Calculated properties

*HCOOH + *Cl → *HCOO + *HCl on Mo(111) / harmonic transition-state theory on r2SCAN+rVV10//rev-vdW-DF2 (remark: the same calculation in rev-vdW-DF2 missed its lab check on barriers; freeing the products takes more than this barrier; no saddle, and the path may rise further; a reactant or product has no intact minimum) / log10 of the forward rate constant in s⁻¹ (200 °C, per site at unit coverages) 0.1 / log10 of the forward rate constant in s⁻¹ (300 °C, per site at unit coverages) 2.2 / log10 of the forward rate constant in s⁻¹ (400 °C, per site at unit coverages) 3.7